Computed values

* copper germanium telluride (Cu2GeTe3) (#44), (101) slab: the study of adsorption in BEEF-vdW (on RPBE's structures) BEEF-vdW error estimate for E_ads(H) 0.07 eV
* Pt3Bi4Te2 (#157): PBEsol enthalpy of formation -0.3 eV per atom
* RhZr7Ge8O32 (#82): r²SCAN volume 10 Å³ per atom
* Pt6CuSn (#225): r²SCAN volume 15 Å³ per atom